Computed values

We ran DFT-LDA on cubic CuIrGa2 in Fm-3m and found that its density of states within about 0.2 eV of the Fermi level is 0.394 states/eV per atom, its mean Fermi velocity is 7.915 10⁵ m/s, its elastic constant C11 is 191.0 GPa, its elastic constant C12 is 199.4 GPa and its elastic constant C44 is 56.72 GPa.

We ran HSE12 on Mo2VRh in P4/mmm (on the lattice of Ta2VRh) and found that its density of states within about 0.2 eV of the Fermi level is 0.745 states/eV per atom and its mean Fermi velocity is 3.975 10⁵ m/s.

We ran HSE06 hybrid DFT on orthorhombic V5Pt in Cmmm and found that its density of states within about 0.2 eV of the Fermi level is 0.563 states/eV per atom.

We ran HSE06 hybrid DFT on tetragonal Fe5Al4Si in P4/mmm (remark: doubtful: the cell isn't fully relaxed) and found that its density of states within about 0.2 eV of the Fermi level is 0.290 states/eV per atom, its spin polarisation near the Fermi level is -28.50 % and its largest spin moment on one atom is 2.997 μB.

When tetragonal Au2AgNiIn2 in P-4m2 is calculated with PBEsol+SOC, the density of states within about 0.2 eV of the Fermi level is 0.531 states/eV per atom.

We ran DFT (PBEsol) on rhombohedral TaW2B6 in R-3m (-0.5% [11-20] uniaxial strain) and found that its density of states within about 0.2 eV of the Fermi level is 0.303 states/eV per atom, its energy relative to the unstrained cell is 0.328 meV/atom and its uniaxial stress, positive in tension is -2.505 GPa.

When tetragonal Au4ZnGe2 in P4/mmm (in the Rh4ZnGe2 lattice) is calculated with vdW-DF3-opt2, the density of states within about 0.2 eV of the Fermi level is 0.268 states/eV per atom.

We ran DFT (PBEsol) on Ta3C2 in P-3m1 and found that its density of states within about 0.2 eV of the Fermi level is 0.529 states/eV per atom, its Drude plasma energy (mean over directions) is 4.318 eV, its Drude plasma energy (in the basal plane) is 4.659 eV, its Drude plasma energy (along c) is 3.541 eV, its resistivity times mean free path, ρλ (mean over directions) is 11.99 10⁻¹⁶ Ω m² and its resistivity times mean free path, ρλ (in the basal plane) is 10.59 10⁻¹⁶ Ω m².

When rhombohedral TiVC in R-3m is calculated with DFT (PBEsol), the density of states within about 0.2 eV of the Fermi level is 0.754 states/eV per atom, the Drude plasma energy (mean over directions) is 3.036 eV, the Drude plasma energy (in the basal plane) is 3.397 eV, the Drude plasma energy (along c) is 2.136 eV, the resistivity times mean free path, ρλ (mean over directions) is 14.53 10⁻¹⁶ Ω m² and the resistivity times mean free path, ρλ (in the basal plane) is 11.79 10⁻¹⁶ Ω m².

We ran r2SCAN meta-GGA on rhombohedral Hf2V3Pt in R-3m ([0001] axis strained by +1.5%, remaining dimensions unchanged) and found that its density of states within about 0.2 eV of the Fermi level is 0.767 states/eV per atom, its energy relative to the unstrained cell is 3.543 meV/atom and its uniaxial stress, positive in tension is 4.727 GPa.

We ran HSE06 hybrid DFT on AgLaSn in P4/nmm and found that its density of states within about 0.2 eV of the Fermi level is 0.243 states/eV per atom.

When tetragonal PrAgO in P4/nmm is calculated with HSE06 hybrid DFT, the density of states within about 0.2 eV of the Fermi level is 0.087 states/eV per atom, the spin polarisation near the Fermi level is -4.28 % and the largest spin moment on one atom is 1.887 μB.

We ran r2SCAN meta-GGA on tetragonal LaV2Si2C in P4/mmm (in the LaMo2Si2C lattice) and found that its density of states within about 0.2 eV of the Fermi level is 0.659 states/eV per atom, its Drude plasma energy (mean over directions) is 2.465 eV, its Drude plasma energy (in the basal plane) is 2.508 eV, its Drude plasma energy (along c) is 2.377 eV, its resistivity times mean free path, ρλ (mean over directions) is 24.48 10⁻¹⁶ Ω m² and its resistivity times mean free path, ρλ (in the basal plane) is 21.98 10⁻¹⁶ Ω m².

When rhombohedral Hf2CSn in R3m is calculated with r2SCAN+rVV10, the density of states within about 0.2 eV of the Fermi level is 0.330 states/eV per atom and the mean Fermi velocity is 6.756 10⁵ m/s.

We ran vdW-DF-cx on rhombohedral NbAgCo3Ni in R3m (biaxially strained by +1.5% in the (0001) plane) and found that its density of states within about 0.2 eV of the Fermi level is 1.124 states/eV per atom, its spin polarisation near the Fermi level is -47.87 % and its largest spin moment on one atom is 1.016 μB.

When cubic MgSc3C in Pm-3m is calculated with DFT (PBEsol), the density of states within about 0.2 eV of the Fermi level is 1.309 states/eV per atom, the shear modulus (Hill average) is 49.08 GPa, the Young's modulus (Hill average) is 124.3 GPa, the elastic constant C11 is 133.9 GPa, the elastic constant C12 is 66.15 GPa and the elastic constant C44 is 62.93 GPa.

When Ti3Ir2Ge3 in P-62m is calculated with optB88-vdW, the density of states within about 0.2 eV of the Fermi level is 0.746 states/eV per atom.

When SrPd2SiAs in I4mm is calculated with SG4, the density of states within about 0.2 eV of the Fermi level is 0.473 states/eV per atom.

When TiIr in Cmcm is calculated with AM05, the density of states within about 0.2 eV of the Fermi level is 0.872 states/eV per atom.

We ran DFT (PBEsol) on tetragonal W3GeSi2 in P4/mmm and found that its density of states within about 0.2 eV of the Fermi level is 0.951 states/eV per atom, its Drude plasma energy (mean over directions) is 6.769 eV, its Drude plasma energy (in the basal plane) is 7.277 eV, its Drude plasma energy (along c) is 5.616 eV, its resistivity times mean free path, ρλ (mean over directions) is 5.939 10⁻¹⁶ Ω m² and its resistivity times mean free path, ρλ (in the basal plane) is 5.223 10⁻¹⁶ Ω m².

When tetragonal CaZnGa2Al in I-4m2 (biaxially strained by -1.5% in the (001) plane) is calculated with HISS, the density of states within about 0.2 eV of the Fermi level is 0.152 states/eV per atom, the energy relative to the unstrained cell is 4.421 meV/atom and the mean in-plane stress, positive in tension is -2.554 GPa.

We ran HSE06 hybrid DFT on Zr2HfIn3 in P4/mmm and found that its density of states within about 0.2 eV of the Fermi level is 0.504 states/eV per atom.

When tetragonal Pt5InP in P4/mmm (in the Pt5AlP lattice) is calculated with OFR2, the density of states within about 0.2 eV of the Fermi level is 0.159 states/eV per atom.

We ran SG4 on orthorhombic Nb5Ag in Cmmm and found that its density of states within about 0.2 eV of the Fermi level is 0.956 states/eV per atom.

When orthorhombic ordered Mo1.5W0.5N in Pmm2 (+2% [001] uniaxial strain) is calculated with r2SCAN+SOC, the density of states within about 0.2 eV of the Fermi level is 0.369 states/eV per atom, the energy relative to the unstrained cell is 6.936 meV/atom and the uniaxial stress, positive in tension is 9.087 GPa.

When monoclinic Lu4PAsBiSb in P2/m is calculated with SOGGA, the density of states within about 0.2 eV of the Fermi level is 0.205 states/eV per atom.

When trigonal SrLaPd2Sb2 in P-3m1 is calculated with LDA+U+SOC, the density of states within about 0.2 eV of the Fermi level is 0.445 states/eV per atom.

When InTe in Fm-3m (+2.4% biaxial strain in the (111) plane) is calculated with HSE06 hybrid DFT (remark: doubtful: the k-mesh, or the interpolation on it, may be too coarse), the density of states within about 0.2 eV of the Fermi level is 0.447 states/eV per atom, the mean Fermi velocity is 9.809 10⁵ m/s and the mean in-plane stress, positive in tension is 0.974 GPa.

When Pt2CuAl in P4/mmm is calculated with optPBE-vdW, the density of states within about 0.2 eV of the Fermi level is 0.199 states/eV per atom and the mean Fermi velocity is 5.940 10⁵ m/s.

We ran DFT (PBEsol) on orthorhombic ordered Ta0.5Nb0.5MoP2 in Pmm2 and found that its density of states within about 0.2 eV of the Fermi level is 0.413 states/eV per atom, its shear modulus (Hill average) is 137.6 GPa, its Young's modulus (Hill average) is 341.6 GPa, its Poisson's ratio (Hill average) is 0.241, its longitudinal speed of sound in a polycrystal is 6.987 km/s and its transverse speed of sound in a polycrystal is 4.080 km/s.

We ran MS2 on ScMoSnN in P63mc and found that its density of states within about 0.2 eV of the Fermi level is 0.325 states/eV per atom.

We ran r2SCAN+SOC on tetragonal Ti2Ru3RhAl2 in I-4m2 and found that its density of states within about 0.2 eV of the Fermi level is 0.462 states/eV per atom.